Simulation summary

Crystal & Space group & System & Method & Remark & Result \\
\hline
GaMgNO & No. 29 & (100) facet, d$_{slab}$ = 11.2 Å & r2SCAN+SOC & - & E$_{vac}$ − E$_{VBM}$ 5.18 eV \\
AgAu$_{2}$Zn & No. 123 & - & PET-OMat-S (machine-learned potential) & - & lowest optical phonon frequency at Γ (imaginary shown as negative) 56.31 1/cm \\
BiClO$_{3}$Se & No. 19 & substitutional Al impurity at the Se site, 1 of 4 replaced & HSE06 & - & average bond length at the dopant site (3 nearest neighbors) 1.742 angstrom; relative variation of the volume per atom 0.068 % \\
Ta2Co & I4/mcm & Zr substituting for Ta, 1 in 16 & MACE-MPA-0 (machine-learned potential) & - & substitutional energy 0.30 eV \\
Al$_{2}$MgO$_{4}$ & No. 141 & substitutional Cr impurity at the Mg site, 1 of 4 replaced & HSE06 & doubtful: it includes the strain energy of another functional's geometry & substitutional energy 3.07 eV \\
Rb2ScAlF4Cl4 & I4/mmm & - & evGW@r2SCAN & - & computed band-gap energy 9.92 eV \\
Cl$_{2}$I$_{2}$K$_{2}$Mg & No. 139 & neutral missing Mg atom, 35 atoms/cell & HISS & - & computed maximum bandgap in the neighbourhood of the Fermi energy 4.936 eV; computed occupied-unoccupied gap 0.362 eV; M$_{tot}$ per cell 2 μ_B; maximum spin magnetic moment on a single atom 0.744 μ_B \\
Ga$_{2}$In$_{6}$Se$_{7}$Te & - & substitutional Hg impurity at the In site (site 3 of 6) in a sheet, 1 of 12 replaced & r²SCAN & - & E$_{vac}$ − E$_{VBM}$ 5.89 eV \\
InB3N4 & P3m1 & (11-20) surface, 6.9 Å film & r2SCAN+SOC & - & CBM depth below vacuum 4.47 eV \\
Zr3Pd4Sb4 & P1 & - & HISS & - & DOS near E$_{F}$ (about ±0.4 eV) 0.183 states/eV per atom \\
InMnPd$_{6}$ & No. 123 & - & HSE06 & - & DOS near E$_{F}$ (about ±0.4 eV) 0.509 states/eV per atom; spin polarization P close to the Fermi level -30.52 %; maximum spin magnetic moment on a single atom 4.442 μ_B \\
Ti6Ru5Ir & Immm & (001) surface, 6.5 Å film & PBEsol & - & surface energy γ 2.82 J m⁻² \\
Hf$_{5}$N$_{2}$ & No. 2 & - & PBEsol & - & DOS near E$_{F}$ (about ±0.4 eV) 0.583 states/eV per atom \\
AlPtRuTi & No. 99 & - & r2SCAN+D3(BJ) & - & DOS near E$_{F}$ (about ±0.2 eV) 0.459 states/eV per atom; mean magnitude of the group velocity on the Fermi surface 3.621 10⁵ m/s \\
Zr4AuAg & P4/mmm & (110) surface, 4.6 Å film & HSE06 & - & DOS near E$_{F}$ (about ±0.2 eV) 0.948 states/eV per atom \\
CoCrMgS$_{4}$ & No. 74 & substitutional Al impurity at the Cr site, 1 of 4 replaced & r²SCAN & - & substitutional energy -0.57 eV \\